{"compound": "α-quartz SiO2", "system": "B–S defect pair (BSi–SO), charge -1, atom: B with 3 O at 1.44 Å and 1 S at 2.02 Å, part of the defect", "method": "PBEsol ΔSCF on r²SCAN geometries", "remark": "such values missed their lab check, which had only other elements", "B 1s BE shift referenced to the boron-on-silicon defect with charge -1 [eV]": -0.44}
{"compound": "4H-SiC", "system": "As–B defect pair (AsSi–BC), 4H polytype, charge 0, on the C site with 4 Si at 1.89 Å and the Si site with 4 C at 1.89 to 1.90 Å, atom: B with 3 Si at 1.92 to 1.93 Å and 1 As at 1.93 Å, part of the defect", "method": "PBEsol ΔSCF on r²SCAN geometries", "remark": "such values missed their lab check, which had only other elements", "B 1s BE shift referenced to the boron-on-silicon defect with charge -1 [eV]": -2.46}